intermetallic La6CoNiAg2 (R-3, no. 148)
functional: r2SCAN
elastic tensor component C11: 54.7 GPa
elastic tensor component C12: 53.9 GPa
elastic tensor component C13: 33.4 GPa
elastic tensor component C33: 43.8 GPa
elastic tensor component C44: 11.2 GPa
elastic tensor component C14: 1.0 GPa

Ca4SiN4 (P-1, no. 2)
functional: r2SCAN
elastic tensor component C24: 16.4 GPa
elastic tensor component C25: 19.0 GPa
elastic tensor component C26: 12.4 GPa
elastic tensor component C34: -18.6 GPa
elastic tensor component C35: -23.3 GPa
elastic tensor component C36: 5.7 GPa